Compound; Space group; Functional; Result
Ho₂Si₄CN₆; No. 14; r2SCAN shifted to the HSE06 gap; "refractive index in the long-wavelength limit 2.22; electronic part of the relative permittivity (ε_el) 4.92; index of refraction n for 589 nm light 2.27; long-wavelength refractive-index anisotropy 0.023; Δn at 589 nm 0.024; V-number 32"
Na₂TbMoO₄(PO₄); No. 73; r2SCAN shifted to the HSE06 gap; "refractive index in the long-wavelength limit 1.74; electronic part of the relative permittivity (ε_el) 3.01; index of refraction n for 589 nm light 1.76; long-wavelength refractive-index anisotropy 0.046; Δn at 589 nm 0.048; V-number 39"
LiAg₂AsO₄; No. 82; r2SCAN shifted to the HSE06 gap; "refractive index in the long-wavelength limit 1.91; electronic part of the relative permittivity (ε_el) 3.64; index of refraction n for 589 nm light 1.97; long-wavelength refractive-index anisotropy 0.026; Δn at 589 nm 0.034; energy at which direct absorption first reaches 1 per micrometre 2.72 eV"
C₁₃H₁₃BrN₂O₄; No. 2; r2SCAN+rVV10 shifted to the HSE06 gap; "refractive index in the long-wavelength limit 1.82; electronic part of the relative permittivity (ε_el) 3.31; index of refraction n for 589 nm light 1.88; long-wavelength refractive-index anisotropy 0.332; Δn at 589 nm 0.399; V-number 16"
SrCaOTe; No. 129; r2SCAN shifted to the HSE06 gap; "refractive index in the long-wavelength limit 2.22; electronic part of the relative permittivity (ε_el) 4.92; index of refraction n for 589 nm light 2.35; long-wavelength refractive-index anisotropy 0.087; Δn at 589 nm 0.127; energy at which direct absorption first reaches 1 per micrometre 3.00 eV"
AmV(PO₄)₂; No. 12; r2SCAN+U shifted to the HSE06 gap; "refractive index in the long-wavelength limit 1.80; electronic part of the relative permittivity (ε_el) 3.23; index of refraction n for 589 nm light 1.84; long-wavelength refractive-index anisotropy 0.065; Δn at 589 nm 0.074; energy at which direct absorption first reaches 1 per micrometre 2.69 eV"
Rb₃SmBi₂Te₆; No. 12; r2SCAN+rVV10 shifted to the HSE06 gap; "refractive index in the long-wavelength limit 2.97; electronic part of the relative permittivity (ε_el) 8.83; index of refraction n for 589 nm light 3.68; long-wavelength refractive-index anisotropy 0.333; Δn at 589 nm 0.785; energy at which direct absorption first reaches 1 per micrometre 2.47 eV"
C14H12Cl3N5Os; C2/c; r2SCAN+rVV10 shifted to the HSE06 gap; "refractive index in the long-wavelength limit 1.92; electronic part of the relative permittivity (ε_el) 3.70; index of refraction n for 589 nm light 2.01; long-wavelength refractive-index anisotropy 0.207; Δn at 589 nm 0.274; V-number 11"
K2SnAs2O6; P-3m1; r2SCAN shifted to the HSE06 gap; "refractive index in the long-wavelength limit 1.82; electronic part of the relative permittivity (ε_el) 3.31; index of refraction n for 589 nm light 1.85; long-wavelength refractive-index anisotropy 0.093; Δn at 589 nm 0.104; V-number 35"
YAlF6; Fm-3m; r2SCAN shifted to the HSE06 gap; "refractive index in the long-wavelength limit 1.36; electronic part of the relative permittivity (ε_el) 1.85; index of refraction n for 589 nm light 1.37; V-number 110; energy at which direct absorption first reaches 1 per micrometre 10.26 eV; calculated onset–gap separation (E_onset − E_gap) 0.69 eV"
SrPb2US6; R3; r2SCAN+rVV10 shifted to the HSE06 gap; "refractive index in the long-wavelength limit 2.68; electronic part of the relative permittivity (ε_el) 7.16; index of refraction n for 589 nm light 3.11; long-wavelength refractive-index anisotropy 0.106; Δn at 589 nm 0.100; energy at which direct absorption first reaches 1 per micrometre 2.14 eV"
Li2HfTiIr2Sn2; P-4m2; r2SCAN shifted to the HSE06 gap; "refractive index in the long-wavelength limit 3.88; electronic part of the relative permittivity (ε_el) 15.0; index of refraction n for 589 nm light 4.93; long-wavelength refractive-index anisotropy 0.018; Δn at 589 nm 0.197; energy at which direct absorption first reaches 1 per micrometre 2.16 eV"